formula & system & functional & remark & result \\
\hline
*CHCHCHCHCCHC → *CCHCHCHCCHC + *H over Rh(111) & - & rev-vdW-DF2 & not checked against measurements & reaction energy (each species adsorbed separately) -0.17 eV \\
bare Ru(0001) & reaction Ru(tmm)(CO)3 → C7H5O3Ru* + H* (by C-H scission; Ru(tmm)(CO)3 = tricarbonyl(trimethylenemethane)ruthenium) at a full inhibitor layer of pyridine (bound by pyridine → pyridine*; 2.5 per nm²), 1.57 nm² cell & r2SCAN+rVV10 & not checked against measurements; the inhibitors move aside, over an unknown barrier & reaction energy (from the separated reactants to the adsorbed products) -0.28 eV \\
surface reaction H₂* + I* → HI* + H* on the Mo(110) surface & - & rev-vdW-DF2 & not checked against measurements & reaction energy (each species adsorbed separately) 1.43 eV \\
amorphous SiO2 with 4.1 OH per nm² & reaction OH* + tBuCOOH → O2CtBu* + H2O (tBuCOOH = pivalic acid), 1.45 nm² cell & rev-vdW-DF2//r2SCAN+rVV10 & not checked against measurements; one patch of a glass that a learned potential made; the slab has a lower form & reaction energy (from the separated reactants to the adsorbed products) -0.36 eV; reaction energy (from the separated reactants to the separated products) -0.07 eV; desorption energy of the gaseous product 0.28 eV \\
elementary step acac* + HCOOH* -> Hacac* + HCOO* on the Ir(211) surface & Hacac: acetylacetone (enol), acac: acetylacetonate & rev-vdW-DF2 & not checked against measurements & reaction energy (each species adsorbed separately) -0.61 eV \\
amorphous HfO₂ with 6.7×10¹⁴ OH/cm² & reaction O-H* + Hf(MeCp)2Me2 → O-Hf(MeCp)Me2* + MeCpH (Hf(MeCp)2Me2 = dimethylbis(methylcyclopentadienyl)hafnium) at a full inhibitor layer of butanethiol (bound by BuSH + OH* → C4H9S* + H2O; 3.3 per nm²), 1.19 nm² cell & ωB97M-V//r2SCAN+rVV10 & not checked against measurements; a surface atom is drawn up, over an unknown barrier; one patch of a glass that a learned potential made; the separated products may be too high & reaction energy (from the separated reactants to the separated products) 1.23 eV \\